DFT results

pristine TiN(100), In atom (in CH3In; bonded to C, and to 2 Ti of the surface) of the adsorbed product of the step InMe2* → InMe* + Me* (earlier: InMe3 dissociates at its bond to Me), coverage 0.86 per nm² by r²SCAN ΔSCF on r²SCAN+rVV10 geometries (remark: its lab check passed, but had no case like this; the program warned about the relaxation's electronic state; its calibration, in a metal, may not carry over; the product may have lower forms) => EB(In 3d5/2) (EF = 0, calibrated to one experimental line) 444.53 eV
surface-fluorinated bixbyite In2O3(111) (3.4 F_br/nm²), surface In atom (bonded to 4 O and F, and to Cl of the adsorbate; 1.2 Å below the adsorbate-free surface's top heavy atom) beside reacted SiMe3Cl (split into C3H9FSi (with F from the slab, with no bond to the surface) and Cl (on In)), coverage 0.56 per nm² by HSE06 ΔSCF on r²SCAN+rVV10 geometries (remark: its lab check passed, but had no case like this; its calibration, in a metal, may not carry over; other products may be lower) => In 3d5/2 binding energy (referenced to the vacuum level of the adsorbate-free surface, calibrated to one measured line) 450.40 eV